Calculated properties

compound & case & method & remark & net Ru growth per cycle (200 °C) [atoms/nm²] \\
\hline
thermal ALD cycle Ru(CO)$_5$/purge/O$_3$/purge/H$_2$/purge for Ru growth on Ru(0001) & doses: 10 Pa for 2 s then 100 Pa for 10 s then 100 Pa for 10 s, with 5 s purges & a mean-field microkinetic model on rev-vdW-DF2 (worse than guessing on published processes) & this model missed its lab check; the model has no sink for the precursor's carbon, so any that stays limits growth; unlimited, CVD-like growth from an endless supply of gas & 1500 \\